A surface W atom (bonded to 10 W, and to C of the adsorbate; 0.1 Å above the adsorbate-free surface's top heavy atom; one of 4 alike) beside reacted tricarbonyl(1,3-cyclohexadiene)ruthenium (split into C8H8O2Ru (on W) and CO (on W)) on clean W(110) surface (θ = 0.88 nm⁻²) was studied in r2SCAN ΔSCF on r2SCAN+rVV10 geometries (remark: its lab check passed, but had no case like this; other products may be lower), where its core-level W 4f7/2 binding energy (from the Fermi level, calibrated to one measured line) equals 31.19 eV, its core-level W 4f7/2 binding-energy shift (relative to the substrate's own line) equals -0.20 eV, its initial-state part of the W 4f7/2 shift (relative to the substrate's own line) equals -0.11 eV and its final-state (screening) part of the W 4f7/2 shift (relative to the substrate's own line) equals -0.09 eV.
Within DFT-LDA, wurtzite GaN in which Mg replaces 12.5% of the cations and 4.17% of the N sites are left vacant for charge compensation (cell and ions relaxed to zero stress, one Ga42Mg6N46 SQS cell, single ferroelectric domain) (remark: not checked against measurements; the gap is narrow, which makes responses unsure) is found to have a piezoelectric constant e33 of 1.05 C/m², a piezoelectric constant e31 of -0.52 C/m², a piezoelectric constant e15 of -0.36 C/m² and a piezoelectric constant e31,f of a clamped film of -0.83 C/m².
A Si vacancy (charge 0; 6.7 Å into the Si from the interface; nearest its centre are Si at 2.0 Å, Si at 2.0 Å and Si at 2.1 Å) in a stack of SiO2 on Si(110) was studied in PBEsol on HSE06 geometries (remark: atoms' shifts narrowly missed their lab check; one small model of the interface), where its initial-state Si 2p binding-energy shift caused by the defect (mean over 3 atoms 3.8 Å from the defect's centre) equals -0.05 eV, its initial-state Si 2p binding-energy shift caused by the defect (mean over 5 atoms 3.9 Å from the defect's centre) equals -0.08 eV and its initial-state Si 2p binding-energy shift caused by the defect (one atom 4.3 Å from the defect's centre) equals -0.04 eV.
An ordered monolayer of the phosphonic acid C11H25O3P (R-PO(OH)2 → RPO3H* + ½ H2, R = undecyl) on bare Mo(110) surface (packing density 4.77 molecules/nm², 1 per supercell) was studied in BEEF-vdW on rev-vdW-DF2 geometries (remark: this kind of calculation missed its lab check; such changes were mostly too negative), where its change in work function on coating equals -2.51 eV.
A substitutional B impurity at the Ge site complexed with a Si vacancy in zinc-blende Si0.5Ge0.5 (an ordered alloy, charge -1, spin 1, about C3v symmetry, nucleus: Ge with 4 Si at 2.40 to 2.42 Å, 4.09 Å from the atom with the most spin, mean of 6 alike) was studied in PBEsol on HSE06 geometries (remark: the ground state is unsure; the isotropic part lacks core polarization), where its isotropic ⁷³Ge hyperfine coupling a equals -4.16 MHz and its axial ⁷³Ge hyperfine coupling b (A∥ = a + 2b) equals -0.84 MHz.
the gas-phase dissociative electron attachment e⁻ + Ti(vinyl)Cl3 → TiCl3 + C2H3⁻ was studied in r2SCAN-D4//ωB97X-D3(BJ) (remark: not checked against measurements), where its thermochemical threshold energy at 0 K equals 2.16 eV.
the isolated neutral Be–Si diatomic system (most stable electronic state found within the spin-unrestricted approach) was studied in scalar-relativistic r2SCAN (remark: spin-contaminated, so the true ground state's may differ), where its net number of unpaired spins (1.5 Å apart) equals 2, its net number of unpaired spins (1.6 Å apart) equals 2, its net number of unpaired spins (1.8 Å apart) equals 2 and its net number of unpaired spins (2 Å apart) equals 2.
The reaction N-AlMe(OiPr)* + NH3 → N-Al(NH2)(OiPr)* + CH4 (co-reactant's ligand exchange; following N-H* + AlMe2(OiPr) → N-AlMe(OiPr)* + CH4; the grafted Al is bonded to one N and two NH2 of the surface) on β-Si3N4 (0001) surface with NH2 and NH densities of 6.0 and 6.0 nm⁻², respectively (lateral cell area of 1.50 nm²) was studied in transition-state theory on ωB97M-V//r2SCAN+rVV10 (remark: r2SCAN+rVV10 missed its lab check on barriers; a lower path may exist), where its log10 of the rate constant of crossing the barrier in s⁻¹ (from the adsorbed state, 300 °C) equals 1.5 and its log10 of the rate constant of crossing the barrier in s⁻¹ (from the adsorbed state, 400 °C) equals 3.2.
Within harmonic transition-state theory on optB88-vdW//rev-vdW-DF2, the reaction Rh(hfac)(CO)2* + O* → Rh(CF3C(O)CC(CF3)O)(CO)2* + OH* on Rh(111) (hfac: hexafluoroacetylacetonate) (remark: the same calculation in rev-vdW-DF2 missed its lab check on barriers) is found to have a log10 of the forward rate constant in s⁻¹ (200 °C, per site at unit coverages) of -5.0, a log10 of the forward rate constant in s⁻¹ (300 °C, per site at unit coverages) of -1.7, a log10 of the forward rate constant in s⁻¹ (400 °C, per site at unit coverages) of 0.6 and a log10 of the backward rate constant in s⁻¹ (300 °C, per site at unit coverages) of 3.0.
Within RPBE, tetragonal molybdenum disilicide (space group I4/mmm) (C11b crystal, compressed along [110], cell otherwise free to relax) (remark: not checked against measurements; in r2SCAN an instability sets in before the peak) is found to have an ideal compressive strength (first peak of the true stress) of 83.8 GPa and an engineering compressive strain at the peak stress of 17.2 %.
The etch step (*Si)(*SiH)SiF2 + H2O(g) → (*Si)SiF2(OH) + *SiH2 (H2O breaking the Si-Si chain bond; once the site has reacted with 1 HF) on Si(110) with one H on each top Si atom (A = 1.25 nm² per surface cell) was studied in transition-state theory on HSE06-D3(BJ)//r2SCAN+rVV10 (remark: r2SCAN+rVV10 missed its lab check on barriers), where its log10 of the rate of crossing the barrier in s⁻¹ (from the gas at 1 Torr, per free site, 25 °C) equals -17.1, its log10 of the rate of crossing the barrier in s⁻¹ (from the gas at 1 Torr, per free site, 250 °C) equals -9.0, its log10 of the rate of crossing the barrier in s⁻¹ (from the gas at 1 Torr, per free site, 600 °C) equals -4.5 and its log10 of the rate constant of crossing the barrier in s⁻¹ (from the adsorbed state, 25 °C) equals -10.4.
A substitutional F impurity at the O site complexed with a substitutional F impurity at the O site in monoclinic hafnium oxide (charge -1, spin 1/2, on the O site with 3 Hf at a mean 2.08 Å and the O site with 3 Hf at a mean 2.08 Å, about C1 symmetry, nucleus: Hf with 7 O at 2.07 to 2.24 Å, 3.34 Å from the atom with the most spin) was studied in PBEsol on HSE06 geometries (remark: hardly checked against measurements for such a metal; the orbital term is left out, and may be large; the isotropic part lacks core polarization), where its isotropic ¹⁷⁷Hf hyperfine coupling a equals 19.6 MHz and its axial ¹⁷⁷Hf hyperfine coupling b (A∥ = a + 2b) equals 1.91 MHz.